First-principles data

Within ωB97X-D3(BJ), gaseous SiH(OEt)⁻ (doublet, anion of: ethoxohydridosilicon) is found to have a zero-point energy of 2.078 eV.
Within ωB97X-D3(BJ), gaseous GaMe3(C2H4)⁺ (doublet, cation of: (ethylene)trimethylgallium) is found to have a zero-point energy of 4.342 eV.